Y₂Ir₃Ge₅ [Ibam], r2SCAN-optimized geometry with lattice parameters c < a < b by LAK + Boltzmann transport with a constant mean free path (remark: the same calculation in r2SCAN missed its lab check) → apparent carrier density 1/(e·abs(⟨RH⟩)) at 295 K 1.81 ×10²² cm⁻³, Hall-effect mobility at 295 K per nm of carrier mean free path 1.13 cm2/V·s
SiCl₂OCH(CH₃)₂/C54-TiSi₂(111) (Si-terminated) by rev-vdW-DF2 → shortest O-Si distance (adsorbate O, surface Si) 1.88 Å, shortest Si-Ti distance (adsorbate Si, surface Ti) 2.54 Å, nearest-neighbour distance from adsorbate Si to surface Si 2.76 Å, intramolecular C–C bond length of the adsorbed species 1.51 Å, C–O bond distance in the adsorbate 1.49 Å, O–Si bond distance in the adsorbate 1.78 Å
gas-phase dissociative ionization e⁻ + Ru(OMe) → Ru + OCH3⁺ (rearranged) + 2 e⁻ by ωB97M-V//ωB97X-D3(BJ) (remark: not checked against measurements; an atom's spin-orbit lowering may be too small) → thermochemical threshold Eth(0 K) 10.06 eV
ZnO, Au substituting for Zn, charge state -1, off-center Au, free-carrier scattering neglected, defect concentration 1×10²⁰ cm⁻³ by r2SCAN + T-matrix and Boltzmann transport (remark: this method missed its lab check on dopants that give free carriers; the longest shear waves are probably too slow) → mode-averaged phonon scattering rate at 0.5 THz due solely to defect-induced mass disorder 0.054 ns⁻¹, mode-averaged phonon scattering rate at 1 THz due solely to defect-induced mass disorder 1.1 ns⁻¹
amorphous mixed oxide of indium, gallium and zinc in the atomic proportions 1:1:2, metal with a share of the trapped electrons at interstitial H (charge -1; with two electrons trapped on metals) by LAK ΔSCF on r2SCAN geometries (remark: not checked against measurements; a learned potential made the glass; some sites may ionize in a larger cell; some sites aren't minima in HSE06; most sites include a lasting rearrangement of the glass; most sites are probably less stable than at charge +1) → 1σ width of the In 3d core-level shift (CLS) distribution for the 20 sites where that species is In 0.29 eV
clean Si₀.₅Ge₀.₅(001)-(2×1), coherently strained to the Si lattice constant (−2.0%), reaction PH3(g) → PH2* + H* (dissociative adsorption) at the two atoms of one dimer (bare Si and bare Si), periodic surface cell, 2.36 nm² by r2SCAN+rVV10 (remark: one random arrangement of the alloy) → transition-state interatomic distance of the P–Si bond made in the reaction 2.28 Å, transition-state interatomic distance of the H–Si bond made in the reaction 2.03 Å, TS bond length of the P–H bond that is cleaved 1.58 Å, lower bound on the size of the imaginary frequency along the reaction coordinate at the TS 913 cm^-1
amorphous InGaZnO4 of low density (4.75 g/cm³), O atom (neighbours Ga at 1.85 Å (which has 3 O), Ga at 1.88 Å (4 O), In at 2.16 Å (5 O); 3.07 Å from the defect) at an O vacancy (charge +1; the missing O was bonded to 1 In and 2 Ga; nearest metals Ga at 1.9 Å, In at 2.2 Å, Ga at 2.6 Å, Zn at 3.2 Å and Zn at 3.3 Å) by DFT-r2SCAN (remark: not checked against measurements; a learned potential made the glass; this form is never the stable one in HSE06) → contact hyperfine parameter for O-17 -63.2 MHz, smallest-magnitude principal value of the ¹⁷O hyperfine tensor -54.6 MHz, intermediate-magnitude ¹⁷O A-tensor principal component -54.8 MHz, ¹⁷O hyperfine tensor eigenvalue of greatest magnitude -80.1 MHz
ZnO in the P63mc structure containing 8.8×10²⁰ silicon impurities per cubic centimeter on 2.08% of the zinc lattice positions, non-SOC calculation, ordered array of neutral impurities, host at its undoped r2SCAN lattice constants by DFT-r2SCAN (remark: not checked against measurements) → electron Fermi energy (EF − Ec) with the donors replaced by host atoms and their electrons compensated by jellium 1.481 eV
ScAgGe [P-62m], r2SCAN-optimized geometry by r2SCAN with spin–orbit coupling → G/A (ballistic) across (0001) 0.120 ×10¹⁵ S/m², G/A (ballistic) across (10-10) 0.0550 ×10¹⁵ S/m², G/A (ballistic) across (11-20) 0.0539 ×10¹⁵ S/m², G/A (ballistic) across (10-11) 0.106 ×10¹⁵ S/m²
amorphous Si₃N₄ film surface with NH₂ and NH site densities of 4.3 and 4.3 nm⁻², respectively, tris(dimethylamino)silane adsorbed, simulation cell cross-section 1.16 nm² by transition-state theory on r2SCAN+rVV10 (remark: not checked against measurements; one patch of a glass that a learned potential made; the reference surface relaxed to a lower form; the slab has a lower form) → kB T² d ln k_des/dT for molecular desorption at 250 °C 0.68 eV, log10 of the pre-exponential factor for molecular desorption in s⁻¹ at 250 °C 18.2, log10[k_des,mol (s⁻¹)] at 150 °C 10.1, log10[k_des,mol (s⁻¹)] at 250 °C 11.7, log10[k_des,mol (s⁻¹)] at 350 °C 12.7
polar orthorhombic (Pca21) Hf0.5Zr0.5O2 with Y on 6.25% of the cation sites and compensating vacancies on 1.56% of the O sites, (001) film at +3% biaxial strain, one quasi-random Hf15Zr15Y2O63 cell by r2SCAN+rVV10 (remark: not checked against measurements) → a-axis lattice parameter 5.420 Å, unit-cell edge b 5.207 Å, lattice parameter c 5.008 Å
the gas-phase dissociative electron attachment e⁻ + NiI2 → NiI + I⁻ by CCSD(T)//ωB97X-D3(BJ) (remark: not checked against measurements) → thermochemical threshold Eth(0 K) -0.56 eV
rupture of the Si–N linkage of the Si(OH)₂-NH moiety in a ring-shaped silicon nitride model cluster, Si(OH)₂NH(SiH₂NH)₂, by the OH⁻ ion in water, 1 M etchant, 3 more waters treated explicitly, associative channel, distinct from the lowest-lying path found by LC-ωPBE-D3(BJ)/SMD//B3LYP-D4 (remark: this method missed its lab check; ωB97M-V's Si-N barriers are far below those from measured etch rates) → effective activation Gibbs energy at 25 °C (maximum rise above the lowest preceding minimum, reactants included) 57.5 kJ/mol
wurtzite Al0.75Sc0.25N with Gd on 12.5% of the cation sites, stress-free, one quasi-random Al30Sc12Gd6N48 cell, single domain by DFT-r2SCAN (remark: the same calculation in r2SCAN+rVV10 missed its lab check) → piezo coefficient d33 20.4 pm/V, piezo coefficient d31 -7.9 pm/V, piezo coefficient d15 -3.1 pm/V, substrate-clamped piezoelectric response d33,f along c 11.24 pm/V
Ru(0001) with 1.0 F/nm² on the terrace, etch step *RuO2F + *F → RuO2F2(g) (the Ru is an adatom, and takes F from the terrace), 1.01 nm^2 surface supercell by r2SCAN+rVV10 (remark: not checked against measurements; a structure isn't fully relaxed) → energy change of the surface reaction up to the adsorbed products, without desorption 0.28 eV, energy of the desorbed gaseous product relative to its adsorbed state 5.23 eV, reaction energy to the most stable adsorbed product state found 0.22 eV, ΔE_des of the volatile product from its most stable adsorbed configuration located 5.29 eV
monoclinic Ga₂O₃, Mg substituting for Ga, octahedral Ga site, -1 charge state, free-carrier scattering neglected, defect concentration 1×10²⁰ cm⁻³ by HSE06 (partly with r2SCAN force constants) + T-matrix and Boltzmann transport (remark: the same calculation in r2SCAN missed its lab check on dopants that give free carriers; the longest shear waves are probably too slow) → mode-averaged phonon scattering rate at 1 THz due solely to defect-induced mass disorder 0.032 ns⁻¹
rutile modification of TiO₂, (111) film clamped to the lattice of SnO2, space group Cc, the ideal rutile cell's axes a ≤ b by DFT-PBEsol (remark: the same calculation in PBEsol on the r2SCAN+rVV10 structure missed its lab check) → optical dielectric constant along the a axis 6.15, ion-clamped dielectric constant along b 6.15, high-frequency dielectric constant along c 7.92
O vacancy decorated with 2 F atoms near the amorphous HfO₂/amorphous InGa₃Zn₂O₈ interface, within non-crystalline HfO₂, 1.0 Å from interface no. 1 by HISS (remark: one site in one model; the same calculation in HSE06 missed its lab check) → thermodynamic transition level ε(+2/0) relative to the valence band maximum of amorphous InGa₃Zn₂O₈ 1.45 eV
scandium-doped Hf₀.₅Zr₀.₅O₂, antipolar orthorhombic phase (Pbca), 12.5% of cation sites doped, 3.12% of oxygen sites vacant as compensation, fully relaxed, single Hf₁₄Zr₁₄Sc₄O₆₂ SQS by DFT-PBEsol (remark: not checked against measurements) → smallest pseudocubic lattice constant 5.018 Å, second-longest pseudocubic lattice parameter 5.085 Å, longest pseudocubic axis 5.194 Å
Fe adatom on free-standing 1L 1H-MoS₂ with a V_Mo + 3V_S defect complex of adjacent sites, cut from the upper face by r2SCAN+rVV10 (remark: not checked against measurements; the atom falls into the opening, which then holds it; a hop in from further out wasn't calculated; leaving the opening costs more) → crossing barrier from the upper face to the lower face, with the landed adatom as initial state 0.00 eV, permeation barrier through the sheet from the lower side, relative to the adsorption site where the atom lands 0.00 eV
bixbyite In₂O₃, In vacancy defect, charge 0, spin 1/2, on the In site with 6 O at a mean 2.19 Å, about C2 symmetry, nucleus: In with 6 O at 2.13 to 2.47 Å, 2.47 Å from the atom with the most spin, mean of 2 alike by r2SCAN on HSE06 geometries → indium-115 quadrupole coupling constant eQV_zz/h 202 MHz, net unpaired spin inside the atomic Voronoi polyhedron -0.002 electrons
(001)-oriented Ni₂Si surface [Pnma], outer planes as cut: Si/Ni/Ni/Si at depths of 0.0/0.4/1.2/1.6 Å, axes: 5.0 × 3.7 × 7.0 Å by r2SCAN+rVV10//rev-vdW-DF2 (remark: not checked against measurements) → work function 4.99 eV; vs measured: Ni2Si (Pnma): work function = 4.94 eV
P at the Σ3 (112)[1-10] symmetric tilt grain boundary in fcc Rh, one solute atom per 0.71 nm² by DFT-r2SCAN (remark: not checked against measurements) → segregation energy to the free surface, referenced to a substitutional solute in bulk Rh, most favourable site on either fracture surface (negative favours segregation) -2.51 eV
gaseous Ga(iPr)2, name: diisopropylgallium by ωB97M-V without VV10//ωB97X-D3(BJ) → permanent dipole moment 0.60 D
freestanding (011)-oriented ZrO₂ thin film 4 cation layers thick, cut from the ferroelectric orthorhombic Pca2_1 phase, c-axis polarization, per 38 Å² cell: 1 extra OH⁻ on the positive side, 1 extra H⁺ on the negative side by r2SCAN+rVV10 (remark: not checked against measurements; sensitive to the arrangement of H; the k-mesh can miss a band edge) → electron affinity from the bulk CBM at the positive polar surface 2.77 eV, Eea relative to the bulk conduction-band edge (negatively polarised face) 1.73 eV
film of SiO₂ on (001) Si₀.₇₅Ge₀.₂₅ fully strained to Si, mean line of the regular O atoms inside the amorphous SiO2 in a stack by PBEsol ΔSCF on HSE06 geometries (remark: one small model of the interface; the alloy is an ordered stand-in) → O 1s CEBE relative to Ev of Si₀.₇₅Ge₀.₂₅, calibrated using a single measured line 533.03 eV
amorphous SiOC (9 at.% C, no H, modeled as Si₄₂C₁₀O₆₄), one CH4 molecule, bottleneck geometry for a single cell: centre to nearest atom of the empty glass 2.44 Å, ring composition 9 Si and 9 O, shortest guest–glass separation H···O 2.21 Å by r2SCAN+rVV10 (remark: the glass is a bond-switching model) → hopping distance for the barrier crossing 5.5 Å, maximum displacement of any glass atom between the initial and final states of the hop 0.1 Å, single-hop migration barrier from the shallower site (coarser settings) 0.64 eV, single-hop migration barrier from the deeper site (coarser settings) 0.91 eV
the gas-phase reaction SeH(SMe) → SeH + SMe by a collision-limit estimate on ωB97M(2)//PBE0-D3(BJ) (remark: not checked against measurements) → log10(k∞,max/s⁻¹) at 200 °C -8.8, log10(k∞,max/s⁻¹) at 300 °C -4.3, log10(k∞,max/s⁻¹) at 400 °C -1.2
amorphous SiC:H with a hydrogen content of 42 at.% (simulation cell Si₄₀C₄₄H₆₀), one CO molecule, at the bottleneck of one simulation cell, in a ring of 12 Si and 12 C, centered 1.31 Å from the nearest atom of the unperturbed glass, shortest contact C–H 2.06 Å by PBE0-D3(BJ) on r2SCAN+rVV10 geometries (remark: not checked against measurements; the glass is a bond-switching model; for the intact gas, which may also react with the glass) → gas permeation barrier, taken as the maximum insertion energy along the easiest path through the glass with respect to the free gas 1.77 eV, diffusion barrier (highest point on the lowest-barrier path through the glass, relative to the lowest-energy site) 1.52 eV
polar orthorhombic (Pca21) Hf0.5Zr0.5O2 with Sr on 3.12% of the cation sites and compensating vacancies on 1.56% of the O sites, (111) film at -2% biaxial strain, one quasi-random Zr16Hf15SrO63 cell, single domain, axis 1 the long one and 3 along the polarization as counted from fluorite by DFT-r2SCAN (remark: not checked against measurements) → substrate-clamped piezoelectric constant d33,f in the out-of-plane direction -4.44 pm/V
isolated system of one neutral niobium atom and one neutral xenon atom, lowest-energy state found, zero impact parameter, as a function of c.m. collision energy by scalar-relativistic Hartree-Fock (remark: not checked against measurements) → distance of closest approach at 1 eV 2.624 Å, distance of closest approach at 3 eV 2.300 Å, distance of closest approach at 10 eV 1.951 Å, distance of closest approach at 30 eV 1.630 Å, distance of closest approach at 100 eV 1.287 Å, distance of closest approach at 300 eV 0.986 Å
the gas-phase dissociative electron attachment e⁻ + SiH2BrI → SiH2I⁻ + Br by r2SCAN-D4//ωB97X-D3(BJ) (remark: not checked against measurements) → thermochemical threshold Eth(0 K) 1.77 eV